{"formula": "SiOCH, modeled as methylated amorphous SiO2 with 2.8 Si-CH3 and 1.4 OH per nm²", "case": "reaction O-H* + Ge2H6 → O-GeH2(GeH3)* + H2, 1.45 nm² surface unit cell, gas-phase pressure of 10 Pa", "xc": "transition-state theory on optB88-vdW//r2SCAN+rVV10", "remark": "not checked against measurements; one patch of a glass that a learned potential made; the slab may have a lower form", "log10[k_des(product) (s⁻¹)] at 250 °C": 12.8}